First-principles data

Compound, Case, Theory, Remark, BE(F 1s) relative to the Fermi edge with single-line experimental calibration [eV]
bare NiAl (110) substrate, "F atom (bonded to 2 Al of the surface; one of 2 alike) of reacted NF3 (split into N (on Al and Ni) and 3 × F (on Al)), coverage 1.08 per nm²", RPBE ΔSCF on r²SCAN+rVV10 geometries, "its lab check passed, but had no case like this; other products may be lower", 685.04